Calculated properties

Calculations on Ba<sub>3</sub>La<sub>3</sub>YO<sub>9</sub> [R3, #146] with mBEEF (remark: doubtful: it includes the strain energy of another functional's geometry) yield a mixing enthalpy with respect to R3 Ba<sub>3</sub>Y<sub>4</sub>O<sub>9</sub> and R3 Ba<sub>3</sub>La<sub>4</sub>O<sub>9</sub> of 17.08 meV/atom.